Simulation summary

According to r²SCAN, YScMg2Ag4 in R-3m has a ratio of absorption cross-section to particle volume for a small sphere suspended in water at wavelengths of 400 to 700 nm of 33 μm²/μm³ and a ratio of absorption cross-section to particle volume for a small sphere suspended in water at wavelengths of 700 to 1350 nm of 5.1 μm²/μm³. At the r²SCAN level, CaPt2O6 in P-31m shows a ratio of absorption cross-section to particle volume for a small sphere suspended in water at wavelengths of 400 to 700 nm of 5.5 μm²/μm³ and a ratio of absorption cross-section to particle volume for a small sphere suspended in water at wavelengths of 700 to 1350 nm of 9.4 μm²/μm³. At the r2SCAN+rVV10 level, La3SeS3 in R-3 shows a ratio of absorption cross-section to particle volume for a small sphere suspended in water at wavelengths of 400 to 700 nm of 4.2 μm²/μm³ and a ratio of absorption cross-section to particle volume for a small sphere suspended in water at wavelengths of 700 to 1350 nm of 9.8 μm²/μm³. According to r2SCAN+U, Pu2Br4F in R-3m has a ratio of absorption cross-section to particle volume for a small sphere suspended in water at wavelengths of 400 to 700 nm of 2.9 μm²/μm³ and a ratio of absorption cross-section to particle volume for a small sphere suspended in water at wavelengths of 700 to 1350 nm of 0.49 μm²/μm³. At the r²SCAN level, Ca2AgAl in P4/mmm shows a ratio of absorption cross-section to particle volume for a small sphere suspended in water at wavelengths of 400 to 700 nm of 30 μm²/μm³ and a ratio of absorption cross-section to particle volume for a small sphere suspended in water at wavelengths of 700 to 1350 nm of 8.9 μm²/μm³. According to r²SCAN, Ca5Pd2Ga in I4/mcm has a ratio of absorption cross-section to particle volume for a small sphere suspended in water at wavelengths of 400 to 700 nm of 34 μm²/μm³ and a ratio of absorption cross-section to particle volume for a small sphere suspended in water at wavelengths of 700 to 1350 nm of 5.3 μm²/μm³. According to r²SCAN, IrAuSn4 in P4/mmm has a ratio of absorption cross-section to particle volume for a small sphere suspended in water at wavelengths of 400 to 700 nm of 14 μm²/μm³ and a ratio of absorption cross-section to particle volume for a small sphere suspended in water at wavelengths of 700 to 1350 nm of 5.0 μm²/μm³. At the r²SCAN level, TiTaAlC in P63mc shows a ratio of absorption cross-section to particle volume for a small sphere suspended in water at wavelengths of 400 to 700 nm of 12 μm²/μm³ and a ratio of absorption cross-section to particle volume for a small sphere suspended in water at wavelengths of 700 to 1350 nm of 5.5 μm²/μm³. According to r²SCAN, SrLaAgSi3 in Fmmm has a ratio of absorption cross-section to particle volume for a small sphere suspended in water at wavelengths of 400 to 700 nm of 12 μm²/μm³ and a ratio of absorption cross-section to particle volume for a small sphere suspended in water at wavelengths of 700 to 1350 nm of 6.4 μm²/μm³. According to r²SCAN, Mg8Rh2Ag in C2/m has a ratio of absorption cross-section to particle volume for a small sphere suspended in water at wavelengths of 400 to 700 nm of 18 μm²/μm³ and a ratio of absorption cross-section to particle volume for a small sphere suspended in water at wavelengths of 700 to 1350 nm of 4.9 μm²/μm³. At the r2SCAN+rVV10 level, La6SbSe2S3 in C2/m shows a ratio of absorption cross-section to particle volume for a small sphere suspended in water at wavelengths of 400 to 700 nm of 21 μm²/μm³ and a ratio of absorption cross-section to particle volume for a small sphere suspended in water at wavelengths of 700 to 1350 nm of 21 μm²/μm³. According to r²SCAN, Y3Mg3Pt2Cu in P-62m has a ratio of absorption cross-section to particle volume for a small sphere suspended in water at wavelengths of 400 to 700 nm of 23 μm²/μm³ and a ratio of absorption cross-section to particle volume for a small sphere suspended in water at wavelengths of 700 to 1350 nm of 6.1 μm²/μm³.